Calculated properties

crystal; symmetry; system; method; remark; result
Ag3ZnIn3; P63/mmc, no. 194; -; PBEsol; without LO-TO splitting; highest phonon wavenumber at q = 0 (without LO–TO splitting) 185 1/cm
Cd2HgZn3Se6; Cm; neutral Se vacancy (next to 2 Cd and 2 Zn), 36-atom cell; DD-r2SCANH; doubtful: the step to a band edge, which was taken from another method's bands, may not hold here; "calculated largest energy gap near the Fermi level 2.168 eV; calculated energy of the lowest unoccupied state relative to the highest occupied state 2.168 eV"
YRh2B2C; I4/mmm; -; PET-OMAD-S (machine-learned potential); -; V/N 12.0 Å³ per atom
WSSe; Pnnm, no. 58; -; TASK; -; "strong-absorption onset (α = 10 μm⁻¹) 2.134 eV; optical reflectance for 589 nm light 37.48 %; index of refraction at 589 nm 4.118; imaginary refractive index (589 nm) 0.390; index of refraction at 193 nm 2.525; imaginary refractive index (193 nm) 2.170"
Mg2WRh3; P4/mmm, no. 123; Zn_{Mg} defect, 1 of 8 replaced; optB88-vdW; doubtful: it includes the strain energy of another functional's geometry; energy of substitution 0.04 eV
Pb4SnSe5; R-3m; -; HSE06; -; "calculated largest energy gap near the Fermi level 0.526 eV; calculated energy of the lowest unoccupied state relative to the highest occupied state 0.526 eV"
Ag3Cu2; I4/mmm, no. 139; -; PBEsol; doubtful; density of states N(E) averaged over approximately EF ± 0.4 eV 0.253 states/eV per atom
Pb4GeTe5; R-3m, no. 166; (11-20)-oriented surface, slab thickness = 8.9 Å; r2SCAN; -; EA 3.80 eV
fergusonite samarium niobate; -; -; MVS; -; largest single-site spin moment (m_max) 4.857 μ_B
Sr3Mg2Cu2As4; P-3m1, no. 164; Sc_{Mg} defect, 1 of 8 replaced; LDA; doubtful: it includes the strain energy of another functional's geometry; energy of substitution -0.14 eV
Ge5Se3S3; Cm, no. 8; -; r2SCAN; -; calculated band gap Eg 0.00 eV
Hf4MoC5; R-3m, no. 166; -; HSE06; -; density of states N(E) averaged over approximately EF ± 0.4 eV 0.153 states/eV per atom
LaPd6Bi; P4/mmm; neutral La vacancy, 32-atom cell; optB88-vdW; -; density of states N(E) averaged over approximately EF ± 0.4 eV 0.468 states/eV per atom
NiO2; -; N substituting for O in a sheet, 1 in 24; r2SCAN; doubtful; IP 8.55 eV
Cd4Zn3Se2Te5; R3m, no. 160; V_{Zn}^× defect (site 1 of 3), pure-element reservoirs, 42-atom supercell; HSE06; doubtful: it includes the strain energy of another functional's geometry; formation energy E_f 3.28 eV
AgBGeO4; I-4, no. 82; (100)-oriented surface, slab thickness = 12.1 Å; optB86b-vdW; -; calculated Eg^dir 1.568 eV
Al2B5N7; Cm, no. 8; V_{N}^× defect (site 4 of 4), pure-element reservoirs, 42-atom supercell; HSE06; doubtful: it includes the strain energy of another functional's geometry; formation energy E_f 7.75 eV
Ba2Fe2OSe2F2; I4/mmm, no. 139; (100)-oriented surface, slab thickness = 6.2 Å; r2SCAN; -; E_surf 0.82 J m-2
TiAgZn6; P4/mmm, no. 123; Sc_{Ti} defect, 1 of 4 replaced; PBEsol; -; density of states N(E) averaged over approximately EF ± 0.4 eV 0.356 states/eV per atom
ordered CdGeAs1.75P0.25; R3m, no. 160; -; r2SCAN; doubtful: it includes the strain energy of another functional's geometry; ΔE_mix vs. Cm CdGeP2 and Cm CdGeAs2 -10.66 meV per atom
Y2Ni4GeAs3; P-4m2; -; PBEsol; -; "density of states N(E) averaged over approximately EF ± 0.4 eV 0.485 states/eV per atom; modulus of rigidity (Hill average) 49.20 GPa; Young's modulus E in the Hill approximation 132.0 GPa; single-crystal elastic constant C11 188.7 GPa; single-crystal elastic constant C12 106.4 GPa; single-crystal elastic constant C13 115.4 GPa"
HfPt9Sn2; P4/mmm, no. 123; -; optB88-vdW; -; density of states N(E) averaged over approximately EF ± 0.4 eV 0.322 states/eV per atom
ordered Cd0.8Zn0.2Se0.8Te0.2; Cm, no. 8; -; HSE06; -; "calculated largest energy gap near the Fermi level 1.329 eV; calculated energy of the lowest unoccupied state relative to the highest occupied state 1.329 eV"
SnSi4C5; Cm; -; HSE06@PBE; -; "calculated largest energy gap near the Fermi level 1.859 eV; calculated energy of the lowest unoccupied state relative to the highest occupied state 1.859 eV"